When CCN* → CN* + C* on Ru(0001) is calculated with harmonic transition-state theory on r²SCAN+rVV10//rev-vdW-DF2 (remark: the same calculation in rev-vdW-DF2 missed its lab check on barriers), the log10 of the forward rate constant in s⁻¹ (200 °C) is 5.2, the log10 of the forward rate constant in s⁻¹ (300 °C) is 6.5, the log10 of the forward rate constant in s⁻¹ (400 °C) is 7.4 and the log10 of the backward rate constant in s⁻¹ (300 °C, per site at unit coverages) is -1.7.